First-principles data

compound  system  functional  remark  segregation energy from a substitutional site in bulk WSi2 (negative if bound) [eV]
P substituting for W at the (211) twin boundary in C11b WSi2  substituting on the most compressed W site, one solute atom per 0.85 nm²  DFT-r2SCAN  not checked against measurements  -1.19